r2SCAN+SOC predicts that In2AlGaP3As (Cm) has an energy of mixing from In2Ga2P3As and In2Al2P3As in the Cmm2 structure of 1.030 meV/atom.